DFT results

NaNbN2 [Cm] by DFT (r2SCAN) => D_calc 4.94 g/cm³, decomposition energy (negative if stable) -242 meV atom⁻¹, E_coh 5.26 eV atom⁻¹
CaMgHg [Pnma] by DFT (r2SCAN) => D_calc 5.67 g/cm³, decomposition energy (negative if stable) -27 meV atom⁻¹, E_coh 1.87 eV atom⁻¹, D(EF) 0.59 per eV per atom
BeCdSi2As4 [Pc] by r2SCAN+rVV10 => D_calc 4.68 g/cm³, decomposition energy (negative if stable) 34 meV atom⁻¹, E_coh 3.59 eV atom⁻¹
LiClF2 [C2/c] by r2SCAN+rVV10 => D_calc 2.38 g/cm³, decomposition energy (negative if stable) 94 meV atom⁻¹, E_coh 2.96 eV atom⁻¹
RbLa2CuTeSe3 [Cmcm] by DFT (r2SCAN) => D_calc 5.24 g/cm³, decomposition energy (negative if stable) 8 meV atom⁻¹, E_coh 4.54 eV atom⁻¹
TlPSe2S [P4_2/mnm] by r2SCAN+rVV10 => D_calc 5.02 g/cm³, decomposition energy (negative if stable) 83 meV atom⁻¹, E_coh 3.11 eV atom⁻¹
NaBiF4 [R-3m] by DFT (r2SCAN) => D_calc 5.72 g/cm³, E_coh 3.84 eV atom⁻¹
ζ′-Au5Sn by DFT (r2SCAN) => D_calc 16.58 g/cm³, decomposition energy (negative if stable) 35 meV atom⁻¹, D(EF) 0.28 per eV per atom; vs experimental value: density = 17.08 g/cm³ (ζ', hcp)
ScCuGe [P4/nmm] by DFT (r2SCAN) => D_calc 6.07 g/cm³, decomposition energy (negative if stable) 35 meV atom⁻¹, E_coh 4.61 eV atom⁻¹, D(EF) 0.27 per eV per atom
Y2GeSi2 [Immm] by DFT (r2SCAN) => D_calc 4.91 g/cm³, decomposition energy (negative if stable) 49 meV atom⁻¹, E_coh 5.03 eV atom⁻¹, D(EF) 0.25 per eV per atom
IrPt3B2 [Pm] by DFT (r2SCAN) => D_calc 17.32 g/cm³, decomposition energy (negative if stable) 66 meV atom⁻¹, E_coh 6.31 eV atom⁻¹, D(EF) 0.41 per eV per atom
RaAcIn2 [P4/mmm] by DFT (r2SCAN) => D_calc 7.37 g/cm³, decomposition energy (negative if stable) 41 meV atom⁻¹, E_coh 2.93 eV atom⁻¹, D(EF) 0.64 per eV per atom
Na4O(O2) [P2/m] by r2SCAN+rVV10 => D_calc 2.31 g/cm³, decomposition energy (negative if stable) 52 meV atom⁻¹, E_coh 3.11 eV atom⁻¹
Ag5SbS4 [Cmc2_1] by DFT (r2SCAN) => D_calc 6.17 g/cm³, decomposition energy (negative if stable) 9 meV atom⁻¹, E_coh 3.04 eV atom⁻¹; vs experimental value: density = 6.25 g/cm³ (stephanite, specific gravity)
TiAu2 [I4/mmm] by DFT (r2SCAN) => D_calc 14.50 g/cm³, decomposition energy (negative if stable) -61 meV atom⁻¹, E_coh 4.30 eV atom⁻¹, D(EF) 0.42 per eV per atom
NbPtGe [Pnma] by DFT (PBEsol) => D_calc 12.68 g/cm³, D(EF) 0.61 per eV per atom
LuNiP [P-6m2] by DFT (r2SCAN) => D_calc 9.18 g/cm³, decomposition energy (negative if stable) -72 meV atom⁻¹, E_coh 5.42 eV atom⁻¹, D(EF) 0.41 per eV per atom
Y2IrH2 [I4/mmm] by DFT (PBEsol) => D_calc 8.52 g/cm³, D(EF) 0.35 per eV per atom
ScCo2B2 [I4/mmm] by DFT (PBE) => D_calc 6.00 g/cm³, decomposition energy (negative if stable) -11 meV atom⁻¹, E_coh 5.95 eV atom⁻¹, D(EF) 0.43 per eV per atom
K2Lu2HfO6 [C2/m] by r2SCAN+rVV10 => D_calc 6.65 g/cm³, decomposition energy (negative if stable) 37 meV atom⁻¹, E_coh 6.44 eV atom⁻¹
CaMgCd2 [Fm-3m] by DFT (r2SCAN) => D_calc 5.02 g/cm³, decomposition energy (negative if stable) 4 meV atom⁻¹, E_coh 1.76 eV atom⁻¹, D(EF) 0.52 per eV per atom
InMoS2 [P-6m2] by r2SCAN+rVV10 => D_calc 5.79 g/cm³, decomposition energy (negative if stable) 68 meV atom⁻¹, E_coh 4.38 eV atom⁻¹, D(EF) 0.36 per eV per atom
Na2CS3 [P-62m] by DFT (r2SCAN) => D_calc 2.05 g/cm³, decomposition energy (negative if stable) 143 meV atom⁻¹, E_coh 3.65 eV atom⁻¹
BaMoOsP2 [I-4m2] by BEEF-vdW => D_calc 7.74 g/cm³, D(EF) 0.81 per eV per atom
ScTa2NSe5 [P-1] by r2SCAN+rVV10 => D_calc 6.67 g/cm³, E_coh 5.45 eV atom⁻¹, D(EF) 0.08 per eV per atom
PdBe5 [F-43m] by DFT (r2SCAN) => D_calc 4.72 g/cm³, decomposition energy (negative if stable) -54 meV atom⁻¹, E_coh 4.17 eV atom⁻¹, D(EF) 0.15 per eV per atom; vs experimental value: PdBe5 (phase not stated): density = 4.67 g/cm³ (X-ray density)
TlInSeS [P6_3/mmc] by r2SCAN+rVV10 => D_calc 7.09 g/cm³, decomposition energy (negative if stable) 17 meV atom⁻¹, E_coh 3.37 eV atom⁻¹
Ba2SiAs4 [I-42d] by DFT (r2SCAN) => D_calc 4.92 g/cm³, decomposition energy (negative if stable) -24 meV atom⁻¹, E_coh 3.80 eV atom⁻¹
TlCuHfS3 [Cmcm] by DFT (r2SCAN) => D_calc 7.00 g/cm³, decomposition energy (negative if stable) -66 meV atom⁻¹, E_coh 4.70 eV atom⁻¹
BaBiSb [P2_1/m] by r2SCAN+rVV10 => D_calc 7.14 g/cm³, decomposition energy (negative if stable) -6 meV atom⁻¹, E_coh 3.39 eV atom⁻¹, D(EF) 0.12 per eV per atom
Cs3AsO4 [I-43m] by DFT (r2SCAN) => D_calc 4.54 g/cm³, E_coh 3.77 eV atom⁻¹
BaIn2 [P6/mmm] by DFT (r2SCAN) => D_calc 5.60 g/cm³, decomposition energy (negative if stable) 58 meV atom⁻¹, E_coh 2.88 eV atom⁻¹, D(EF) 0.55 per eV per atom